At the PBEsol level, GaAl4N5 in I4/m shows a minimum optical phonon frequency ω_min at the Γ point (imaginary modes negative) of 236.2 cm-1, a relative permittivity ε_r (electronic contribution, averaged over directions) of 5.612, a long-wavelength index of refraction (isotropic average) of 2.369 and an optical birefringence (extraordinary minus ordinary) of 0.014.
At the PET-OMat-S (machine-learned potential) level, Lu6PtIn2 in P-62m shows a minimum optical phonon frequency ω_min at the Γ point (imaginary modes negative) of 40.84 cm-1.
According to MACE-MPA-0 (machine-learned potential), KRbSn2O3 in R-3m has a minimum optical phonon frequency ω_min at the Γ point (imaginary modes negative) of 20.93 cm-1.
According to PBEsol, IrCo5Al6 in Cmmm has a minimum optical phonon frequency ω_min at the Γ point (imaginary modes negative) of 135.0 cm-1.
At the LDA level, BaSrIn2P2 in P-3m1 shows a minimum optical phonon frequency ω_min at the Γ point (imaginary modes negative) of 69.88 cm-1.
According to PBEsol, HfMo5 in Cmmm has a minimum optical phonon frequency ω_min at the Γ point (imaginary modes negative) of 154.4 cm-1.
At the BLYP level, IrGe2 in Fm-3m shows a minimum optical phonon frequency ω_min at the Γ point (imaginary modes negative) of 135.5 cm-1.
At the MACE-MPA-0 (machine-learned potential) level, SrWF6 in R-3m shows a minimum optical phonon frequency ω_min at the Γ point (imaginary modes negative) of -37.31 cm-1.
At the PBEsol level, CaAl2Te4 in I422 shows a minimum optical phonon frequency ω_min at the Γ point (imaginary modes negative) of 48.30 cm-1.
At the rVV10 level, V5CrFe4 in P4/mmm shows a minimum optical phonon frequency ω_min at the Γ point (imaginary modes negative) of 71.99 cm-1.
According to vdW-DF-cx, NaFeP in P4/nmm has a minimum optical phonon frequency ω_min at the Γ point (imaginary modes negative) of 184.1 cm-1.
At the PBEsol level, NaCu3ZrSe2S2 in Cmm2 shows a minimum optical phonon frequency ω_min at the Γ point (imaginary modes negative) of 64.75 cm-1, an absorption edge at α = 10 μm⁻¹ of 2.509 eV, a reflectance (589 nm) of 27.34 %, a refractive index at 589 nm of 3.187, an absorption index k at 589 nm of 0.116 and a refractive index at 193 nm of 2.190.
At the SevenNet-l3i5 (machine-learned potential) level, UNi2In in Fm-3m (+2.4% biaxial strain in the (001) plane) shows a minimum optical phonon frequency ω_min at the Γ point (imaginary modes negative) of -52.52 cm-1.
According to N12, HfZrAg in I4mm has a minimum optical phonon frequency ω_min at the Γ point (imaginary modes negative) of 106.2 cm-1.
According to PBEsol, MgTiO3 in P4mm has a minimum optical phonon frequency ω_min at the Γ point (imaginary modes negative) of 85.99 cm-1, a relative permittivity ε_r (electronic contribution, averaged over directions) of 4.233, a long-wavelength index of refraction (isotropic average) of 2.058 and an optical birefringence (extraordinary minus ordinary) of -0.066. Experimentally, MgTiO3 (geikielite (hexagonal), R-3) has a refractive index of 2.19 (mean index).
At the PBEsol level, Nb3TiGe2Sn2 in P3m1 shows a minimum optical phonon frequency ω_min at the Γ point (imaginary modes negative) of 90.12 cm-1.